Within DFT (r2SCAN), a fluorine–carbon defect pair (F_O–C_O) in alpha-quartz silica (P3₂21, no. 154) (net spin 0 μB at charge +1 and 1 μB at charge 0) (remark: such values missed their lab check) is found to have a Franck–Condon relaxation energy in charge state +1 after a vertical transition from charge state 0 of 0.90 eV, an electron–phonon coupling strength (Huang–Rhys factor) in charge state +1, from the geometry of charge state 0 of 21, a 1D effective phonon energy ħΩ, charge +1, +1/0 CCD of 30 meV, a Franck–Condon relaxation energy in charge state 0 after a vertical transition from charge state +1 of 1.13 eV, an electron–phonon coupling strength (Huang–Rhys factor) in charge state 0, from the geometry of charge state +1 of 25 and a 1D effective phonon energy ħΩ, charge 0, +1/0 CCD of 36 meV.
Tantalum at an interstitial site (Taᵢ) in β-silicon nitride (P6₃/m, no. 176) (net spin 2 μB at charge +1 and 1 μB at charge 0) was studied in HISS (remark: such values missed their lab check), where its Franck–Condon relaxation energy in charge state +1 after a vertical transition from charge state 0 equals 0.67 eV, its electron–phonon coupling strength (Huang–Rhys factor) in charge state +1, from the geometry of charge state 0 equals 9.2, its 1D effective phonon energy ħΩ, charge +1, +1/0 CCD equals 62 meV, its Franck–Condon relaxation energy in charge state 0 after a vertical transition from charge state +1 equals 0.62 eV, its electron–phonon coupling strength (Huang–Rhys factor) in charge state 0, from the geometry of charge state +1 equals 8.7 and its 1D effective phonon energy ħΩ, charge 0, +1/0 CCD equals 58 meV.
Within DD-r2SCAN, a titanium–beryllium defect pair (Ti_Si–Be_Si) in 4H-silicon carbide (P6₃mc, no. 186) (on the hexagonal site of Si and the quasi-cubic site of Si, net spin 1 μB at charge -1 and 0 μB at charge -2) (remark: such values missed their lab check) is found to have a Franck–Condon relaxation energy in charge state -1 after a vertical transition from charge state -2 of 0.44 eV, an electron–phonon coupling strength (Huang–Rhys factor) in charge state -1, from the geometry of charge state -2 of 7.4, a 1D effective phonon energy ħΩ, charge -1, -1/-2 CCD of 53 meV, a Franck–Condon relaxation energy in charge state -2 after a vertical transition from charge state -1 of 0.77 eV, an electron–phonon coupling strength (Huang–Rhys factor) in charge state -2, from the geometry of charge state -1 of 10 and a 1D effective phonon energy ħΩ, charge -2, -1/-2 CCD of 74 meV.
A hydrogen–zinc defect pair (Hᵢ–Zn_Al) in α-alumina (R3̄c, no. 167) (net spin 1 μB at charge +1 and 0 μB at charge 0) was studied in DD-r2SCAN (remark: such values missed their lab check), where its Franck–Condon relaxation energy in charge state +1 after a vertical transition from charge state 0 equals 1.34 eV, its electron–phonon coupling strength (Huang–Rhys factor) in charge state +1, from the geometry of charge state 0 equals 28, its 1D effective phonon energy ħΩ, charge +1, +1/0 CCD equals 39 meV, its Franck–Condon relaxation energy in charge state 0 after a vertical transition from charge state +1 equals 1.71 eV, its electron–phonon coupling strength (Huang–Rhys factor) in charge state 0, from the geometry of charge state +1 equals 33 and its 1D effective phonon energy ħΩ, charge 0, +1/0 CCD equals 44 meV.
Within DD-r2SCAN, a hydrogen–calcium defect pair (Hᵢ–Ca_Hf) in baddeleyite-type hafnium oxide (net spin 1 μB at charge +2 and 0 μB at charge +1) (remark: the same atoms are lower as another defect; from an extrapolated curve; such values missed their lab check) is found to have a Franck–Condon relaxation energy in charge state +2 after a vertical transition from charge state +1 of 1.23 eV and an electron–phonon coupling strength (Huang–Rhys factor) in charge state +2, from the geometry of charge state +1 of 40.
Within HISS, a copper–tin defect pair (Cuᵢ–Sn_Si) in diamond cubic silicon (Fd3̄m, no. 227) (net spin 0 μB at charge +1 and 1 μB at charge 0) (remark: depends on the cell's size; such values missed their lab check) is found to have a Franck–Condon relaxation energy in charge state +1 after a vertical transition from charge state 0 of 0.01 eV, an electron–phonon coupling strength (Huang–Rhys factor) in charge state +1, from the geometry of charge state 0 of 0.24, a 1D effective phonon energy ħΩ, charge +1, +1/0 CCD of 33 meV, a Franck–Condon relaxation energy in charge state 0 after a vertical transition from charge state +1 of 0.01 eV, an electron–phonon coupling strength (Huang–Rhys factor) in charge state 0, from the geometry of charge state +1 of 0.24 and a 1D effective phonon energy ħΩ, charge 0, +1/0 CCD of 32 meV.
A hydrogen–magnesium defect pair (Hᵢ–Mg_Hf) in HZO (Pc, no. 7) (net spin 1 μB at charge -2 and 0 μB at charge -3) was studied in HISS (remark: one charge is never the lowest (negative U); the pair isn't bound at some charges; such values missed their lab check), where its Franck–Condon relaxation energy in charge state -2 after a vertical transition from charge state -3 equals 2.59 eV.
Within hybrid DFT (HSE06), a nitrogen-on-oxygen substitution (N_O) in baddeleyite (zirconia) (on the O site with 3 Zr neighbours at a mean 2.09 Å, net spin 1 μB at charge +4 and 0 μB at charge +3, in a metastable form at charge +4) (remark: it has rearranged away from the named sites; one charge is never the lowest (negative U); the spin is unsure; such values missed their lab check) is found to have a Franck–Condon relaxation energy in charge state +4 after a vertical transition from charge state +3 of 1.33 eV, an electron–phonon coupling strength (Huang–Rhys factor) in charge state +4, from the geometry of charge state +3 of 27, a 1D effective phonon energy ħΩ, charge +4, +4/+3 CCD of 45 meV, a Franck–Condon relaxation energy in charge state +3 after a vertical transition from charge state +4 of 1.31 eV, an electron–phonon coupling strength (Huang–Rhys factor) in charge state +3, from the geometry of charge state +4 of 27 and a 1D effective phonon energy ħΩ, charge +3, +4/+3 CCD of 42 meV.